DFT results

Compound; Symmetry; Functional; Result; expt.
normal spinel Mg2TiO4; Fd-3m; hybrid DFT (HSE06); "theoretical direct gap Eg^dir 6.40 eV; theoretical density 3.64 g/cm3; signed distance to the hull of all other phases (positive above) -1 meV per atom"; density 3.52 g/cm³ (single crystal, synthetic octahedral crystals, specific gravity)
F24In3Li2NaRh4; R-3; hybrid DFT (HSE06); theoretical direct gap Eg^dir 3.64 eV; -
Al3O6V; C2; r2SCAN+U; theoretical direct gap Eg^dir 1.01 eV; -
BaSr(O2)2; C2/m; hybrid DFT (HSE06); theoretical direct gap Eg^dir 4.08 eV; -